Calculated properties

1. Sn8AuPd(010) surface (C222), d_slab = 17.7 Å: PET-OMAD-S (machine-learned potential) surface energy σ 0.4 J/m2